Calculated properties

Compound & Case & Theory & Remark & Shortest Si–O bond [angstrom] & Largest bonded Si–O distance [angstrom] & Si-C bond distance [angstrom] & Substrate–adsorbate bond distance d(Si–F) [angstrom] \\
\hline
amorphous SiO2 surface at a coverage of 4.1 Si-CH3 groups per nm² & surface Si atom (bonded to 2 O and C, and to F of the adsorbate; 1.9 Å below the adsorbate-free surface's top heavy atom) beside reacted BF3 (split into CH3BF2 (with CH3 from the slab, with no bond to the surface) and F (on Si)), surface coverage 0.69 nm⁻² & r2SCAN+rVV10 & one small patch, and a learned potential made the glass; other products may be lower & 1.62 & 1.63 & 1.83 & 1.59 \\